First-principles data

DFT (r2SCAN) predicts that C on Zn's site in MgZn3Se4 (P-43m) (an ordered alloy) (remark: the spin is unsure) has an unpaired electron count at charge +2 of 0.0, an unpaired electron count at charge +1 of 1, an unpaired electron count at charge 0 of 0.0, an unpaired electron count at charge -1 of 1, an unpaired electron count at charge -2 of 2 and an unpaired electron count at charge -3 of 1.
RPBE on r2SCAN geometries gives solute Zr atoms in Al$_3$Ru$_2$ (#139) (rich limits from the elemental reference phases or the onset of spontaneous vacancy formation, neglecting secondary compound phases) (remark: the same calculation in r2SCAN missed its lab check; this route is in doubt) a Ru-rich equilibrium activation enthalpy of diffusion via V_Ru, with its most stable site as the zero of energy of 7.55 eV, a Ru-rich equilibrium activation enthalpy of diffusion via V_Al, with its most stable site as the zero of energy of 3.02 eV, an Al-rich equilibrium activation enthalpy of diffusion via V_Ru, with its most stable site as the zero of energy of 3.21 eV and an Al-rich equilibrium activation enthalpy of diffusion via V_Al, with its most stable site as the zero of energy of 4.29 eV.
r2SCAN+rVV10 predicts that initially clean β-Si$_3$N$_4$(10$\bar{1}$0) with 3.0 N/nm² replaced by Br (3 Br per N) (simulation cell with a 1.32 nm² cross-section parallel to the surface) (remark: a rebuilt layer, which a real surface needn't reach; this coverage is unstable against its neighbours, or a lower structure was missed) has a broken back-bond count per simulation cell of 17.
r2SCAN ΔSCF on r2SCAN+rVV10 geometries gives a C atom (bonded to H and 2 C; one of 3 alike) of intact adsorbed pyridine on pristine (010) facet of β-phase Ga$_2$O$_3$ (areal coverage of 0.73 per square nanometer) (remark: not checked against measurements; the surface is metastable, as it has a lower form) a C 1s core-electron binding-energy shift relative to C bonded to H and 2 C in pyridine vapor, mean over 3 such atoms of 0.72 eV, an initial-state part of the C 1s shift (relative to C bonded to H and 2 C in gaseous pyridine, a mean over 3 such atoms) of 1.95 eV and a final-state (screening) part of the C 1s shift (relative to C bonded to H and 2 C in gaseous pyridine, a mean over 3 such atoms) of -1.23 eV.
rev-vdW-DF2 predicts that N$_2$H$_4$* → 2 NH$_2$* on CH$_2$CHCHCH$_2$-precovered Ru(0001) (2.0 CH$_2$CHCHCH$_2$/nm²) (1.02 nm² of surface per periodic cell) (remark: this method missed its lab check on clean surfaces' barriers; any barrier to entering the layer is left out) has an E$_a$,app (from the gas-phase reactant) of -0.81 eV.
harmonic transition-state theory on optB88-vdW//rev-vdW-DF2 predicts that HCOOH* → CHOH* + O* on Rh(211) already carrying 5.6 × 10¹⁴ Cl adatoms/cm² (1.07 nm² of surface per periodic cell) (remark: the same calculation in rev-vdW-DF2 missed its lab check on clean surfaces' barriers; the barrier may be too high, as the path starts above the reactants' lowest state) has a log10(k$_1$/s⁻¹), forward step, T = 200 °C of -5.3, a log10(k$_1$/s⁻¹), forward step, T = 300 °C of -2.3, a log10(k$_1$/s⁻¹), forward step, T = 400 °C of -0.2, a log10 of the reverse rate coefficient in s⁻¹ per surface site at 300 °C, for unit coverages of the reacting species of 6.2 and a log10 of the reactive sticking probability at 300 °C, assuming no blocking by the layer of -13.5.
hybrid DFT (HSE06) predicts that Zn on Si's site near the interface of pseudomorphic Si0.75Ge0.25 on Si(001) (distance from interface 1 into Si$_{0.75}$Ge$_{0.25}$ = 2.0 Å, 4 bonds to Si) (remark: one site in one model; this method missed its lab check) has a thermodynamic charge-state transition energy (0/-1) from the valence band top of Si$_{0.75}$Ge$_{0.25}$ of 0.05 eV, a (0/-1) charge transition level below the CBM of Si$_{0.75}$Ge$_{0.25}$ of 0.86 eV, a thermodynamic charge-state transition energy (0/-1) from the top of the silicon valence band of 0.31 eV, an E$_C$ − E$_t$ (0/-1, Si) of 0.81 eV, a thermodynamic charge-state transition energy (-1/-2) from the valence band top of Si$_{0.75}$Ge$_{0.25}$ of 0.40 eV and a (-1/-2) charge transition level below the CBM of Si$_{0.75}$Ge$_{0.25}$ of 0.51 eV.
hybrid DFT (HSE06) gives an O-vacancy center plus extra Cl in the near-interface region of the Si$_4$O$_5$N$_2$/Si(001) structure (distance from interface 1 into the amorphous Si$_4$O$_5$N$_2$: 0.3 Å) (remark: one site in one model; its depth differs with its charge; not checked against measurements) a ΔE$_{rxn}$ for passivation (ref. molecular Cl$_2$, E$_F$ at Si midgap, neg. = exothermic) of -0.57 eV and an E(products) − E(reactants) for passivation by HCl yielding 1/2 H$_2$, with ε$_F$ at silicon midgap of 0.41 eV.
RPBE//rev-vdW-DF2 gives CH$_3$C(CH$_3$)NCHCH surface species on a Ni$_2$Al$_3$(10$\bar{1}$1) slab with aluminum termination (remark: the same calculation in rev-vdW-DF2 missed its lab check) a ΔE$_f$ (vs. CH$_4$(g), NH$_3$(g), H$_2$(g)) of 5.56 eV.
DFT (r2SCAN) predicts that heavily antimony-doped InP (F-43m, 1.2×10²¹ dopant atoms/cm³ on 6.25% of the phosphorus sites) (neutral dopant repeated periodically, cell clamped at the dopant-free r2SCAN+rVV10 lattice, SO coupling ignored) (remark: not checked against measurements) has an E$_V$(doped) − E$_V$(undoped) with the host cores aligned of 0.117 eV, a spectral weight retained by the valence band edge of 93 %, a projection of the VBM state onto Sb of 13 %, a shift of the conduction band minimum on doping, referenced to the host atomic cores of 0.067 eV, a band-unfolding weight of the CBM state of 94 % and a Sb contribution to the conduction band minimum of 1.7 %.
DFT (r2SCAN) predicts that Re at the bcc W Σ5 (210)[001] symmetric tilt GB (substitutional at the most open W site, one solute per 0.90 nm²) (remark: this method missed its lab check) has an E$_{seg}$ vs. substitutional solute in bulk W (E$_{seg}$ < 0: segregation favored) of 0.00 eV.
HSE06-D3(BJ)//r2SCAN+rVV10 gives the etch step (*N)(*O)2SiF + HF(g) → (*N)(*O)SiF2 + *OH (HF breaking the Si-O back bond, with a neighbouring group of the surface as the proton's relay) on amorphous Si2N2O with 1.7 NH2, 3.4 OH and 3.4 NH per nm² (at the Si that starts bonded to F at 1.59, O at 1.62, O at 1.62 and N at 1.70 Å, whose 1.62 Å bond breaks, 1.18 nm² cell) (remark: one patch of a glass that a learned potential made; one site of one small amorphous model; the surface is metastable, as it has a lower form) a computed E$_g$ of the thin slab before reaction, surface states included of 5.28 eV, a position of the slab's highest filled level prior to reaction, with the vacuum level set to zero of -6.67 eV and a lowest unoccupied level of the slab relative to the vacuum level before reaction of -1.39 eV.